DFT results

Crystal  Case  Method  Remark  Ga 2p core-level shift (CLS) from the mean Ga binding energy in the pristine film [eV]
amorphous InGaZnO4  Ga atom (with a share of the trapped electrons; neighbours O at 1.86, 1.95 and 1.96 Å; nearest metal Zn at 2.80 Å; 3.11 Å from the defect) at an O vacancy holding one H (charge -1; as H on metal; the missing O was bonded to 2 Ga and 1 Zn; nearest metals Ga at 1.9 Å, Zn at 2.5 Å, Ga at 2.9 Å, Ga at 3.1 Å and In at 3.6 Å)  r²SCAN ΔSCF  not checked against measurements; a learned potential made the glass; metals trap two of the electrons, and in HSE06 such forms are almost never as stable as charge +1; includes a lasting rearrangement of the glass; without the cell's charged background, about 0.2 eV higher per unit of positive charge  -0.47